DD-r2SCAN run on monoclinic HfO2 [P2_1/c], C replacing O (C_O), 3-coordinate O site, mean O–Hf bond length 2.08 Å, spin-only moments 1 μB (charge +3) and 0 μB (charge +2) (remark: it has rearranged away from the named sites; one charge is never the lowest (negative U); the spin is unsure; such values missed their lab check) finished: Franck–Condon energy EFC in final charge state +3, from the ground-state geometry of initial charge state +2 = 1.24 eV, Huang–Rhys S of the final charge state +3 after a vertical transition at the geometry of charge state +2 = 28, effective phonon energy ħΩ in charge state +3, along the +3/+2 configuration coordinate = 39 meV, Franck–Condon energy EFC in final charge state +2, from the ground-state geometry of initial charge state +3 = 1.15 eV, Huang–Rhys S of the final charge state +2 after a vertical transition at the geometry of charge state +3 = 28, effective phonon energy ħΩ in charge state +2, along the +3/+2 configuration coordinate = 36 meV